Simulation summary

crystal & symmetry & system & functional & magnetic moment on the Cr atom [μ_B] \\
\hline
orthorhombic titanium disilicide (TiSi₂) & Fddd & substitutional chromium impurity at the silicon site & PBEsol on r2SCAN geometries & 0.68 \\